Computed values

We ran LDA on polar orthorhombic HfO2 (space group 29) with cation-site Gd at 6.25% and compensating O vacancies on 1.56% of the O sublattice (biaxially strained (-3%) (111) film, one Hf30Gd2O63 special quasi-random supercell, monodomain state, direction 1 the long axis and direction 3 the polar axis, with P measured from fluorite) (remark: not checked against measurements) and found that its piezoelectric strain coefficient d33,f of a clamped thin film, normal to the film plane is -3.72 pm/V.

We ran r2SCAN+rVV10 on polar orthorhombic ZrO2 (space group 29) with cation-site Mg at 3.12% and compensating O vacancies on 1.56% of the O sublattice (biaxially strained (+3%) (001) film, one Zr31MgO63 special quasi-random supercell, monodomain state, direction 1 the long axis and direction 3 the polar axis, with P measured from fluorite) (remark: not checked against measurements) and found that its piezoelectric strain coefficient d33,f of a clamped thin film, normal to the film plane is -7.49 pm/V.